First-principles data

Crystal	Space group	Case	Functional	Remark	Result
cubic TaAs	Fm-3m	-	DFT (PBE)	-	cell volume per atom 18 Å3/atom
BaZrTe3	P63/mmc	-	optB88-vdW	doubtful: it includes the strain energy of another functional's geometry	ΔHf -1.2 eV atom⁻¹
rhombohedral ordered Ga0.5Al0.5As0.5Sb0.5	R3m	-	rVV10	-	density 4.452 g/cm³; mean nearest-neighbour distance 2.554 Å; unit-cell parameter a 4.264 Å; cell parameter along the c axis 20.85 Å; ⟨dNN⟩ (As site, 4-fold coordination) 2.561 Å
cubic CuIn4GaS8	F-43m	+1% biaxial strain in the (111) plane	DFT (PBE)	-	theoretical bandgap 0.0 eV